Calculated properties

| compound | space group | theory | hole mass (harmonic mean over directions) [m_e] |
|---|---|---|---|
| Na₂AgPO₄ | I4̄2m, tetragonal | r²SCAN | 1.703 |